Simulation summary

Within r2SCAN meta-GGA, hexagonal LiZnSb (P63mc) is found to have a calculated smallest valence-to-conduction band gap at the same k-point of 0.810 eV.
FeAu₂Sb (No. 139) was studied in DFT (PBEsol) (remark: not the ground state), where its magnetic moment per atom equals 0.7 μB per atom.